First-principles data

Formula, Case, Theory, Remark, "log10(net TOF / s⁻¹) at 150 °C, without competing reactions", "log10(net TOF / s⁻¹) at 250 °C, without competing reactions", "log10(net TOF / s⁻¹) at 350 °C, without competing reactions", "log10(net TOF / s⁻¹) at 450 °C, without competing reactions"
amorphous SiO2 with 4.1 OH/nm², "reaction O-H* + Hf(OiPr)4 → O-Hf(OiPr)3* + iPrOH (Hf(OiPr)4 = tetraisopropoxohafnium), cell footprint 1.45 nm², gas pressure set to 10 Pa", transition-state theory on rev-vdW-DF2//r2SCAN+rVV10, this method missed its lab check on sticking probabilities; a lower path may exist; one patch of a glass that a learned potential made; the slab has a lower form, 4.1, 4.1, 3.8, 3.0